Within LAK on r2SCAN geometries, a Ga atom (with a share of the trapped electrons; neighbours O at 1.88, 1.99, 2.03 and 2.08 Å; nearest metal In at 2.74 Å; 1.72 Å from the defect) at an O vacancy (charge 0; the missing O was bonded to 1 In and 2 Ga; nearest metals In at 1.6 Å, Ga at 1.7 Å, Ga at 2.4 Å, Ga at 3.2 Å and Ga at 3.7 Å) in amorphous In-Ga-O with In:Ga = 1:2 (remark: such values missed their lab check; a learned potential made the glass) is found to have a ⁷¹Ga quadrupole coupling C_Q (eQV_zz/h) of -16.2 MHz and an electric field gradient asymmetry parameter of 0.60.
Within LAK on r2SCAN geometries, a Ga atom (bonded to 5 O; 3.93 Å from the defect) at an O vacancy (charge 0; the missing O was bonded to 3 Ga; nearest metals Ga at 1.5 Å, Ga at 1.7 Å, Ga at 2.4 Å, Ga at 3.1 Å and Ga at 3.4 Å) in amorphous Ga-Zn-O with Ga:Zn = 5:1 (remark: such values missed their lab check; a learned potential made the glass) is found to have a ⁷¹Ga quadrupole coupling C_Q (eQV_zz/h) of -27.8 MHz.
Within HSE06 on r2SCAN geometries, a Ga atom (neighbours O at 1.82, 1.83 and 1.86 Å; H at 1.64 Å; nearest metal Ga at 3.01 Å; 1.64 Å from the defect) at an O vacancy holding two H (charge +2; as one H on metal and a hydroxyl; the missing O was bonded to 1 In and 2 Ga; nearest metals Ga at 1.9 Å, In at 1.9 Å, Ga at 3.1 Å, Ga at 3.2 Å and Ga at 3.6 Å) in amorphous In-Ga-Zn-O (In:Ga:Zn = 2:3:1) (remark: such values missed their lab check; a learned potential made the glass; includes a lasting rearrangement of the glass) is found to have a ⁷¹Ga quadrupole coupling C_Q (eQV_zz/h) of 12.2 MHz and an electric field gradient asymmetry parameter of 0.27.
Within HSE06 on r2SCAN geometries, a Ga atom (bonded to 5 O at 1.86 to 2.04 Å) in amorphous Ga2O3 (defect-free, quenched sample 8) (remark: such values missed their lab check; a learned potential made the glass; the sign means little, as η is near 1) is found to have a ⁷¹Ga quadrupole coupling C_Q (eQV_zz/h) of 8.6 MHz.
A Ga atom (bonded to 4 O; 3.98 Å from the defect) at interstitial H (charge -1; as a hydroxyl; nearest metals Zn at 2.5 Å, In at 2.6 Å, In at 2.7 Å, In at 2.7 Å and In at 2.7 Å) in amorphous InGaZnO4 cooled from the melt at 3 K/ps was studied in r2SCAN (remark: such values missed their lab check; a learned potential made the glass; metals trap two of the electrons, and in HSE06 such forms are almost never as stable as charge +1; includes a lasting rearrangement of the glass), where its ⁷¹Ga quadrupole coupling C_Q (eQV_zz/h) equals 8.8 MHz and its electric field gradient asymmetry parameter equals 0.65.